- monoclinic HfO2 (P21/c), S on O's site next to interstitial H: r²SCAN (remark: S_O–H_i(+5) may not be converged; a level of S_O–H_i may be missing) binding energy of the complex for (S(O)-H(i))••••• from S(O)•••• + H(i)• (energy cost of separating the pair) -0.50 eV